| formula | space group | case | functional | result |
|---|---|---|---|---|
| MnNi2Co3 | C2/m | - | MACE-MPA-0 (machine-learned potential) | minimum optical phonon frequency ω_min at the Γ point (imaginary modes negative) 137.4 cm^-1 |
| InAl3BAs5 | R3m | - | r2SCAN | atomic volume 22.2 Å³/atom |
| MgCd4Zn2Te7 | Imm2 | - | r2SCAN | enthalpy of formation -0.62 eV atom⁻¹ |
| Fe6GaTl | P4/mmm | - | HSE06 | electronic DOS in a window of about ±0.2 eV centered on the Fermi energy 0.365 states/eV per atom; spin polarisation of the electronic states near the Fermi level -35.08 %; maximum local spin moment 2.977 Bohr magnetons |
| Al3BNP3 | Cm | +2% biaxial strain in the (010) plane | mBEEF | median optical transition energy E_med 5.434 eV |
| Ti2NiZn5 | I4/mmm | (110) in-plane biaxial strain of +1% | r2SCAN | a-axis lattice constant 3.867 angstrom; lattice parameter c 14.94 angstrom; mass per unit volume 7.158 g cm⁻³; average nearest-neighbor distance ⟨dNN⟩ 2.619 angstrom; minimum distance from Zn to its nearest neighbors 2.588 angstrom; maximum first-shell bond length around zinc 2.870 angstrom |
| NiAs-type MgTe | - | ε_[1-100] = -0.5%, uniaxial | HLE17 | electron band mass 0.31 mₑ |
| Sc2MnCo3 | Cmmm | - | PET-OMat-S (machine-learned potential) | enthalpy of formation -0.22 eV atom⁻¹ |